Computed values

Ti2Pd2Sn (space group R-3m)
functional: vdW-DF
remark: doubtful: it includes the strain energy of another functional's geometry
ΔEf: -0.4 eV atom⁻¹

ScNbFeGe2 (space group C2/m, no. 12)
functional: r2SCAN+rVV10
remark: doubtful: the average over energy may be far from the value at the Fermi level itself, and can even change the other way
density of states within about 0.4 eV of the Fermi energy: 0.667 states/eV per atom

Mn2GeSe4 (space group I-42m)
functional: SevenNet-0 (machine-learned potential)
remark: not the ground state
single-crystal elastic constant C44: 17.29 GPa
ν (Hill average): 0.297
polycrystalline longitudinal sound velocity: 3.113 km s⁻¹
polycrystalline transverse sound velocity: 1.672 km s⁻¹
ΘD (elastic): 184.7 K

VPt12Au3 (space group P4/mmm, no. 123), neutral Va_Au center (site 2 of 2), 32-atom supercell
functional: r2SCAN
remark: doubtful
total spin moment ms of the cell: 1.537 μB